hydrogenation of the surface acac ligand to Hacac* by N2H4*, leaving NH2NH*, on Pt(111), Hacac: acetylacetone (enol), acac: acetylacetonate by optB88-vdW//rev-vdW-DF2 (remark: not checked against measurements) -> Δ_rE for separately adsorbed species -0.23 eV
AlHF2* → AlHF* + F* on the Al-terminated NiAl(100) surface by RPBE//rev-vdW-DF2 (remark: this method puts whole depositions too far uphill) -> Δ_rE for separately adsorbed species -0.31 eV
reaction CH2OH* → CHOH* + H* on Al-terminated D023-ZrAl3(110) by r2SCAN+rVV10//rev-vdW-DF2 (remark: not checked against measurements) -> Δ_rE for separately adsorbed species 0.90 eV
the reaction W(cyclo[CCHCHCHCHCH])* → W* + cyclo[CCHCHCHCHCH]* on W(110) by optB88-vdW//rev-vdW-DF2 (remark: this method puts whole depositions too far uphill; an adsorbate's ring lies on the surface, and has nearly left its metal) -> Δ_rE for separately adsorbed species 0.39 eV
bare (110) facet of In0.5Ga0.5As, etch step *InF2 + HF(g) → *InF2-F + H (on 1 As), where F is shared with Ga (HF splitting its H-F bond; once the site has reacted with 2 HF), surface unit cell of 1.46 nm² by HSE06-D3(BJ)//r2SCAN+rVV10 (remark: not checked against measurements; the alloy is an ordered stand-in) -> E(product) − E(separated reactants) -0.55 eV
amorphous-phase HfSiO4, reaction Si-O + HBr → Si-Br + H-O of one molecule with one Si-O bond, scission of a representative 1.62 Å bond, with 4 O around the attacked silicon and 2 Si subtending 138° at the leaving oxygen by rev-vdW-DF2 on r2SCAN+rVV10 geometries (remark: the same calculation in r2SCAN+rVV10 missed its lab check on reaction energies; a learned potential made the glass; other bonds change too; the search is unsure in glasses with a metal) -> energy of reaction from the separated gas molecule and glass, negative when energetically favored 0.53 eV
reaction Ru(CH3NC(CH3)NCH2)(Me-amd)* → Ru(Me-amd)* + CH3NC(CH3)NCH2* on Ru(10-15), Me-amd: N,N'-dimethylacetamidinate by r2SCAN+rVV10//rev-vdW-DF2 (remark: this method puts whole depositions too far uphill) -> Δ_rE for separately adsorbed species -0.38 eV
cyclo[CH(CH2CH3)CH2CH2CH2CH2]* + * → cyclo[C(CH2CH3)CH2CH2CH2CH2]* + H* on CoSi2(110) (Co/Si-terminated) by r2SCAN+rVV10//rev-vdW-DF2 (remark: not checked against measurements) -> Δ_rE for separately adsorbed species 0.32 eV
HfNBr3* → HfBr3* + N* on the Hf/N-terminated HfN(100) surface by r2SCAN+rVV10//rev-vdW-DF2 (remark: this method puts whole depositions too far uphill) -> Δ_rE for separately adsorbed species 2.82 eV
reaction Ni(CH3NC(CH3)NCH2)(Me-amd)* → Ni(Me-amd)* + CH3NC(CH3)NCH2* on Al-terminated Ni2Al3(10-11), Me-amd: N,N'-dimethylacetamidinate by rev-vdW-DF2 (remark: this method puts whole depositions too far uphill) -> Δ_rE for separately adsorbed species -0.69 eV
hydroxylated wurtzite ZnO(0001), with 5.6 bridging OH per nm², etch step *Zn + *OH + HI(g) → *Zn-I + H2O(g) (HI turning OH into H2O), 1.08 nm² cell by r2SCAN+rVV10 (remark: not checked against measurements; the polar slab has an unscreened field) -> reaction energy ΔE_r (free reactants → free products) -1.39 eV, reaction energy E_rxn (separated reactants to separated products, best of the sites sampled) -1.59 eV, relative energy of the adsorbed product state (separated reactants = 0) -2.55 eV
hydroxylated α-cristobalite SiO2(101) (single silanols, 4.9 OH/nm²), reaction O-AlBr2* + NH3 → O-AlBr(NH2)* + HBr (co-reactant's ligand exchange; following O-H* + AlBr3 → O-AlBr2* + HBr; the grafted Al is bonded to one O and one OH of the surface), 1.63 nm² surface cell by HSE06-D3(BJ)//r2SCAN+rVV10 with a CCSD(T) cluster correction (remark: not checked against measurements; other bonds change too) -> reaction energy after byproduct desorption, relative to the separated reactants -0.70 eV